Simulation summary

[r2SCAN+rVV10] 4H-SiC(0001):OH (all top Si atoms singly terminated), N atom (in C8H25HfN4; bonded to H, 2 C and Hf; donating 2 H bonds to O) of reacted Hf(NMe2)4 (turned into C8H25HfN4 (with H from the slab, on O)), θ = 1.02 nm⁻² (remark: an idealized termination; other products may be lower): N–H bond length = 1.02 Å, min. N-C bond distance = 1.47 Å, maximum bond distance r_max(N–C) = 1.48 Å, N–Hf bond length = 2.28 Å, H-to-acceptor separation in the shortest hydrogen bond donated to oxygen = 2.04 Å, z − z(top heavy atom of the adsorbate-free surface) = 2.2 Å
[G0W0 from r2SCAN + r2SCAN+rVV10 relaxation energies] tungstenite (WS2) [No. 194], point defect Al_W (remark: a charge may not be stable; a doubtful quasiparticle; not converged with the cell's size; not checked against measurements): ε(2-/3-) − E_v = 1.74 eV
[one-shot HSE06 on r2SCAN+rVV10 orbitals and geometries] Pca2_1 Hf0.5Zr0.5O2 (100) slab in vacuum (6 cation layers), polar axis c, Hf and Zr in alternate planes, 1×2 cell, bare, doped with 1 Ti for Hf per 51 Å² cell, dopants in the second cation layer at the face with the lower vacuum level before doping (remark: not checked against measurements; the k-mesh can miss a band edge): ionisation energy (face with the higher vacuum level before doping) = 8.36 eV, ionisation energy (face with the lower vacuum level before doping) = 8.20 eV, electron affinity (face with the higher vacuum level before doping) = 3.44 eV, electron affinity (face with the lower vacuum level before doping) = 3.29 eV, theoretical band gap (counting any surface states) = 4.91 eV
[r2SCAN-D4//PBE0-D3(BJ)] gas-phase reaction Y(nacnac)3 → Y(nacnac)2 + nacnac, nacnac: N,N'-dimethyl-2,4-pentanediiminato (remark: not checked against measurements; the functionals disagree widely): bond strength as the dissociation enthalpy at T = 298 K = 415.0 kJ mol⁻¹
[transition-state theory on optB88-vdW//r2SCAN+rVV10] pristine TiN(100), reaction TiCl4 → TiCl3* + Cl*, 1.16 nm² periodic slab, gas held at 10 Pa (remark: r2SCAN+rVV10 missed its lab check on sticking probabilities; a structure isn't fully relaxed; the path was followed in a higher electronic state): Arrhenius activation energy for reaction from the adsorbed state (250 °C) = 1.20 eV, log10[k(250 °C)/s⁻¹] for the adsorbed precursor state reacting = 1.9, log10 of the reverse rate constant in s⁻¹ at 250 °C = 10.6, log10 of forward reaction events per site per second at 250 °C, disregarding the reverse reaction = 1.8
[r2SCAN-D4//ωB97X-D3(BJ)] the gas-phase dissociative ionization e⁻ + HfCl3(OCH2CF3) → HfCl2(OCH2CF3) + Cl⁺ + 2 e⁻ (remark: not checked against measurements): thermochemical threshold E_th(0 K) = 18.30 eV
[RPBE] Cl substituting for Ni at the coincidence interface of NiAl(110) with Ta-terminated WC-type TaN(0001), one solute atom per 1.51 nm², matched at 13:20 surface cells, rotated by 16.1°, TaN strained by 1.5% and -0.6% (remark: not checked against measurements; an idealized interface, with no sites tried inside the TaN): lowest segregation energy, referenced to a substitutional site in bulk NiAl (negative values favour segregation) = -1.33 eV
[PBEsol on r2SCAN+rVV10 geometries] freestanding (111)-oriented monoclinic HfO2 (P21/c) thin film with a thickness of 5 cation layers, -1.5% in-plane biaxial strain, unpassivated (remark: not checked against measurements): specific surface energy (mean of both faces, relative to the equally strained crystal) = 1.34 J m-2, relative energy (unstrained monoclinic P21/c bulk taken as zero) = 414.5 meV per cation, bulk energy difference ΔE (equally strained parent crystal minus unstrained monoclinic P21/c) = 19.8 meV per cation, absolute electrostatic potential energy difference between the vacuum regions on either side of the slab = 0.00 eV